DFT results

When AsS₂ (Pa-3) is calculated with PET-MAD-S 1.6 (machine-learned potential) (remark: doubtful: it includes the strain energy of another functional's geometry), the formation energy from the elements is 0.25 eV atom⁻¹. When SbSeBr (P3m1) (P3m1 order with 38% unlike pairs) is calculated with HSE06+D3(BJ) (remark: doubtful: it includes the strain energy of another functional's geometry), the formation energy from the elements is -0.50 eV atom⁻¹. When ordered Tl₂Si₀.₅Ge₀.₅S₅ (P1) is calculated with PBEsol, the formation energy from the elements is -0.22 eV atom⁻¹. When Cs2PdH6 (Fm-3m) is calculated with LDA, the formation energy from the elements is -0.38 eV atom⁻¹.